Simulation summary

A Mo interstitial in corundum (Al2O3) (charge +1, spin 1/2, about Ci symmetry, nucleus: Al with 6 O at 1.84 to 1.97 Å, 3.69 Å from the atom with the most spin, mean of 2 alike) was studied in HSE06 (remark: the isotropic part lacks core polarization), where its isotropic ²⁷Al hyperfine coupling a equals 8.86 MHz and its axial ²⁷Al hyperfine coupling b (A∥ = a + 2b) equals 0.82 MHz.

An O atom (bonded to 2 Ga and 1 Zn; 3.23 Å from the defect) at an O vacancy holding two H (charge +2; as one H on metal and a hydroxyl; the missing O was bonded to 3 Ga and 1 Zn; nearest metals Ga at 1.8 Å, Ga at 2.0 Å, Ga at 2.4 Å, Zn at 2.7 Å and Ga at 3.5 Å) in amorphous In-Ga-Zn-O (In:Ga:Zn = 1:4:1) was studied in HSE06 on r2SCAN geometries (remark: such values missed their lab check; a learned potential made the glass; the sign means little, as η is near 1), where its quadrupole coupling C_Q of ¹⁷O equals 3.97 MHz.

An In atom (bonded to 6 O at 2.05 to 2.44 Å) in amorphous ternary oxide containing indium and gallium in a mole ratio of 1 to 1 (quenched, defect-free, sample ID 6) was studied in LAK on r2SCAN geometries (remark: such values missed their lab check, which had only other elements; a learned potential made the glass), where its quadrupole coupling C_Q of ¹¹⁵In equals 334 MHz.

Within LAK on r2SCAN geometries, cubic SiC (3C, F-43m) with 3.12% of the silicon atoms replaced by manganese (1.5×10²¹ cm⁻³) (neutral dopants in a periodic supercell, undoped r2SCAN lattice parameters, without SOC) (remark: not checked against measurements) is found to have a calculated mean energy of the lowest majority-spin Mn d level in the gap (above the valence band edge) of 1.55 eV, a calculated bottom of the lowest majority-spin Mn d level in the gap (above the valence band edge) of 1.39 eV, a calculated top of the lowest majority-spin Mn d level in the gap (above the valence band edge) of 1.73 eV, a filling of the lowest majority-spin Mn d level in the gap of 51 % and a share on Mn of the lowest majority-spin Mn d level in the gap of 49 %.

the SiH2(SiH3)-H cluster (silicon model) with its Si-H bond oxidized by H2O2 and HCl in aqueous solution (microsolvated by 3 additional waters, 1 M etchant with its components preassociated, oxidation in a single step) was studied in ωB97M-V/C-PCM//B3LYP-D4 (remark: this method missed its lab check), where its Gibbs energy of the reactant complex relative to the separated reactants (25 °C) equals 34.3 kJ/mol and its Gibbs energy of the product complex relative to the separated reactants (25 °C) equals -402.5 kJ/mol.

gaseous AlMe(vinyl) (name: methyl(vinyl)aluminium) was studied in binary-encounter-Bethe (BEB) theory on G0W0 levels//ωB97X-D3(BJ) (remark: not checked against measurements), where its total electron-impact ionization cross section at 8 eV equals 0.118 Å², its total electron-impact ionization cross section at 10 eV equals 0.524 Å², its total electron-impact ionization cross section at 12 eV equals 1.33 Å², its total electron-impact ionization cross section at 15 eV equals 2.92 Å², its total electron-impact ionization cross section at 20 eV equals 5.82 Å² and its total electron-impact ionization cross section at 30 eV equals 9.57 Å².

Within r²SCAN, vacancy-mediated migration of K in TaSi2 [#180] (Si sublattice, paired with V_Si, rich limits at the elemental references or the onset of spontaneous vacancy formation, other compounds not considered) (remark: this method missed its lab check; diffusion in real samples may be far faster) is found to have an activation energy of diffusion with equilibrium vacancies (Ta-rich) of 1.76 eV and an activation energy of diffusion with equilibrium vacancies (Si-rich) of 2.45 eV.

Within HSE06 on r2SCAN geometries, cubic SiC (3C, F-43m) with 3.12% of the carbon atoms replaced by zinc (1.5×10²¹ cm⁻³) (neutral dopants in a periodic supercell, undoped r2SCAN lattice parameters, without SOC) (remark: not checked against measurements; the valence band edge is ill-defined) is found to have a calculated mean energy of the second-lowest majority-spin impurity band in the gap (above the valence band edge) of 1.37 eV, a calculated bottom of the second-lowest majority-spin impurity band in the gap (above the valence band edge) of 1.19 eV, a calculated top of the second-lowest majority-spin impurity band in the gap (above the valence band edge) of 1.51 eV, a filling of the second-lowest majority-spin impurity band in the gap of 100 %, a share on Zn of the second-lowest majority-spin impurity band in the gap of 26 % and a share on Zn's neighbors of the second-lowest majority-spin impurity band in the gap of 28 %.

Within r2SCAN ΔSCF on r2SCAN+rVV10 geometries, an O atom (in C5MoO5; bonded to C; one of 3 alike) of reacted Mo(CO)6 (split into C5MoO5 (on N and Si) and CO (on N and Si)) on bare (0001) face of beta-Si3N4 (surface coverage 0.67 nm⁻²) (remark: not checked against measurements; the surface is metastable, as it has a lower form; other products may be lower) is found to have a core-level O 1s binding-energy shift (relative to O bonded to C in gaseous hexacarbonylmolybdenum) of -1.49 eV, an initial-state part of the O 1s shift (relative to O bonded to C in gaseous hexacarbonylmolybdenum) of -0.38 eV and a final-state (screening) part of the O 1s shift (relative to O bonded to C in gaseous hexacarbonylmolybdenum) of -1.11 eV.

Substitutional Ni on the Mg site in B1 MgO (net spin moment: 1 μB for charge +1, 2 μB for charge 0) was studied in HISS (remark: the carrier changes its orbital on the way; from an extrapolated curve; such barriers missed their lab check, and real ones can be far lower), where its classical capture barrier from the configuration-coordinate curves (hole capture at charge 0) equals 0.01 eV.

Within r2SCAN+rVV10, ZrCl4 on unpassivated TaC(100) (molecular adsorption, coverage 0.78 nm⁻²) (remark: this method missed its lab check) is found to have an adsorption energy (negative if bound) of -4.28 eV.

Within B3LYP-D4/C-PCM, aqueous In(OH)2(H2O)-OIn(OH)2(H2O) (before any attack on the bond shown by the dash) is found to have a In-O distance (bond to the leaving group) of 2.160 Å.